According to SevenNet-0 (machine-learned potential), SrNiGeN in P4/nmm (remark: without LO-TO splitting) has a highest zone-center phonon of 640 cm-1.
At the r²SCAN+SOC level, cubic perovskite MoBaO3 in Pm-3m, #221 shows a density of states within about 0.2 eV of the Fermi level of 0.380 states/eV per atom.